LAK on r²SCAN geometries gives an O atom (bonded to 2 In, 1 Ga and 1 Zn; 2.67 Å from the defect) at an O vacancy holding one H (charge +1; as H on metal; the missing O was bonded to 2 Ga and 1 Zn; nearest metals Zn at 2.0 Å, Ga at 2.5 Å, Ga at 3.3 Å, In at 3.6 Å and In at 3.7 Å) in underdense amorphous InGaZnO4 of density 4.75 g/cm³ (remark: such values missed their lab check; a learned potential made the glass; includes a lasting rearrangement of the glass) a NQCC C_Q for ¹⁷O of -3.06 MHz.